Calculated properties

We ran r2SCAN on the GePN$_{3}$ (100) surface (#4) and found that its E$_{vac}$ − E$_{VBM}$ is 7.59 eV.
We ran r²SCAN+rVV10 on the (001) surface of Li2SrSnTe4 (I-42m) and found that its surface formation energy is 0.44 J/m^2.
When Fe3Co4Ge2 (P-3m1) is calculated with r2SCAN, the average volume per atom is 11.6 Å3/atom.
When LiY$_{2}$AlO (#123) is calculated with r2SCAN, the average volume per atom is 18.6 Å3/atom.
When CsSe$_{4}$ (#57) is calculated with r²SCAN+rVV10, the G is 6 GPa and the elastic modulus is 16 GPa.
When Ni6O7 (P-1) is calculated with r2SCAN, the average volume per atom is 9.4 Å3/atom.
When HfTi$_{3}$C$_{4}$ (#221) is calculated with r²SCAN+DMFT at 600 K with a fixed double counting, paramagnetic, the paramagnetic DMFT band gap is 0.0 eV, the mass renormalisation factor within DMFT is 1.04, the Sommerfeld coefficient γ per formula unit from DMFT is 2.3 mJ/(mol K²), the largest equal-time local moment along one axis in DMFT is 1.47 Bohr magnetons and the largest long-lived local moment along one axis in paramagnetic DMFT is 0.02 Bohr magnetons.
We ran r²SCAN+rVV10 on Bi$_{2}$TeS$_{2}$ (#166) and found that its mass per unit volume is 7.00 g/cm^3, its formation energy with respect to competing phases is 87 meV/atom and its cohesive energy is 3.06 eV atom⁻¹.